| Compound | Symmetry | System | Theory | Result |
|---|---|---|---|---|
| Ba2AuO2Cl | R-3m | +2% biaxial strain in the (11-20) plane, other dimensions held | PBEsol | lowest Γ-point phonon frequency excluding acoustic modes (imaginary reported as negative) 38.25 1/cm; average high-frequency dielectric constant 3.698; long-wavelength index of refraction (isotropic average) 1.923 |
| intermetallic MgIr2Sn2 | #164 | biaxial ε_∥ = +1.5%, (11-20) plane | PBEsol | lowest Γ-point phonon frequency excluding acoustic modes (imaginary reported as negative) 71.59 1/cm |
| O2S | #1 | 2 GPa | rVV10 | lowest Γ-point phonon frequency excluding acoustic modes (imaginary reported as negative) 74.49 1/cm |
| Br2CsI | #166 | - | PET-OMAD-S+D3(BJ) (machine-learned potential) | lowest Γ-point phonon frequency excluding acoustic modes (imaginary reported as negative) 52.20 1/cm |
| GeSi4Sn | #156 | - | PBEsol | lowest Γ-point phonon frequency excluding acoustic modes (imaginary reported as negative) 38.76 1/cm |
| intermetallic ScSn | #63 | - | HSE06 | lowest Γ-point phonon frequency excluding acoustic modes (imaginary reported as negative) 70.49 1/cm |
| IrNiIn4 | P4/mmm | - | PET-OMat-S (machine-learned potential) | lowest Γ-point phonon frequency excluding acoustic modes (imaginary reported as negative) 79.28 1/cm |
| intermetallic TiMg2 | #191 | - | PBEsol | lowest Γ-point phonon frequency excluding acoustic modes (imaginary reported as negative) -34.84 1/cm |